Simulation summary

CsRb3Ir2Cl2Br10 (Pmm2) by LDA (remark: doubtful: the smearing may have much effect on the result) → largest atomic spin magnetic moment 0.001 Bohr magnetons
TiIr (Cmcm) by HSE06 (remark: doubtful: it includes the strain energy of another functional's geometry) → formation enthalpy -1.0 eV atom⁻¹
AlP3 (R-3m), (0001)-oriented surface, 9.1 Å film by r2SCAN+rVV10 → γ_surf 0.5 J/m2
Pb5S3Se2 (I4/mmm), (110)-oriented surface, 9.0 Å film by rev-vdW-DF2 → calculated minimum direct band gap 0.857 eV